Simulation summary

[r²SCAN] Li3SrOsN3 in No. 148: magnitude of e²qQ/h at the Sr site = 51.3 MHz, position of the highest-frequency peak in the strontium NQR spectrum = 8.55 MHz, Vzz at the N nucleus = -2.95 ×10²¹ V/m², N-site field-gradient asymmetry parameter = 0.51, magnitude of e²qQ/h at the N site = 1.46 MHz, position of the highest-frequency peak in the nitrogen NQR spectrum = 1.28 MHz
[r2SCAN+U] MnIn2TiO6 in No. 146: magnitude of e²qQ/h at the Ti site = 11.2 MHz, position of the highest-frequency peak in the titanium NQR spectrum = 2.41 MHz
[r²SCAN] MgGaSn in P-1: magnitude of e²qQ/h at the Ga site = 12.0 MHz, position of the highest-frequency peak in the gallium NQR spectrum = 6.45 MHz, Vzz at the Sn nucleus = 7.49 ×10²¹ V/m², Sn-site field-gradient asymmetry parameter = 0.78
[r²SCAN] Ta2VCo9 in No. 123: magnitude of e²qQ/h at the V site = 0.481 MHz, position of the highest-frequency peak in the vanadium NQR spectrum = 0.103 MHz
[r²SCAN] BaSr2In9 in No. 166: magnitude of e²qQ/h at the Sr site = 5.75 MHz, position of the highest-frequency peak in the strontium NQR spectrum = 0.958 MHz
[r2SCAN+rVV10] C14H12N2O10Zn in No. 14: magnitude of e²qQ/h at the Zn site = 20.7 MHz, position of the highest-frequency peak in the zinc NQR spectrum = 6.05 MHz
[r²SCAN] CuScSnSe3 in No. 12: magnitude of e²qQ/h at the Sc site = 5.50 MHz, position of the highest-frequency peak in the scandium NQR spectrum = 1.15 MHz, Vzz at the Sn nucleus = 6.50 ×10²¹ V/m², Sn-site field-gradient asymmetry parameter = 0.38
[r²SCAN] SrNiZn11 in C2/m: magnitude of e²qQ/h at the Ni site = 3.92 MHz, position of the highest-frequency peak in the nickel NQR spectrum = 1.97 MHz
[r²SCAN] Sc2TiNi4Ge4 in Immm: magnitude of e²qQ/h at the Ti site = 2.07 MHz, position of the highest-frequency peak in the titanium NQR spectrum = 0.441 MHz, Vzz at the Ni nucleus = -2.52 ×10²¹ V/m², Ni-site field-gradient asymmetry parameter = 0.32, magnitude of e²qQ/h at the Ni site = 9.89 MHz, position of the highest-frequency peak in the nickel NQR spectrum = 5.03 MHz
[r2SCAN+rVV10] Ag2CuGeTe4 in I-4: magnitude of e²qQ/h at the Ge site = 0.949 MHz, position of the highest-frequency peak in the germanium NQR spectrum = 0.158 MHz, Vzz at the Te nucleus = 42.8 ×10²¹ V/m², Te-site field-gradient asymmetry parameter = 0.07
[r²SCAN] Ac2Fe2Ge2N in No. 12: magnitude of e²qQ/h at the Ge site = 23.5 MHz, position of the highest-frequency peak in the germanium NQR spectrum = 3.90 MHz, Vzz at the N nucleus = -0.97 ×10²¹ V/m², N-site field-gradient asymmetry parameter = 0.54, magnitude of e²qQ/h at the N site = 0.482 MHz, position of the highest-frequency peak in the nitrogen NQR spectrum = 0.426 MHz
[r²SCAN] Ti2Ni3Zn in No. 123: magnitude of e²qQ/h at the Zn site = 6.24 MHz, position of the highest-frequency peak in the zinc NQR spectrum = 1.87 MHz
[r²SCAN] Ba2Pd2Ag in No. 71: magnitude of e²qQ/h at the Pd site = 209 MHz, position of the highest-frequency peak in the palladium NQR spectrum = 58.8 MHz, Vzz at the Ag nucleus = -14.4 ×10²¹ V/m², Ag-site field-gradient asymmetry parameter = 0.53
[r2SCAN+rVV10] LaSAt in R-3m: magnitude of e²qQ/h at the S site = 1.21 MHz, position of the highest-frequency peak in the sulfur NQR spectrum = 0.607 MHz, Vzz at the At nucleus = 3.16 ×10²¹ V/m², At-site field-gradient asymmetry parameter = 0.00
[r²SCAN] Ca2MnPd3As4 in No. 115: magnitude of e²qQ/h at the Mn site = 1.79 MHz, position of the highest-frequency peak in the manganese NQR spectrum = 0.523 MHz
[r²SCAN] NaSrFeH6 in No. 216: magnitude of e²qQ/h at the Sr site = 7.46 MHz, position of the highest-frequency peak in the strontium NQR spectrum = 1.24 MHz, Vzz at the Fe nucleus = -16.6 ×10²¹ V/m², Fe-site field-gradient asymmetry parameter = 0.00, Vzz at the H nucleus = 0.87 ×10²¹ V/m², H-site field-gradient asymmetry parameter = 0.27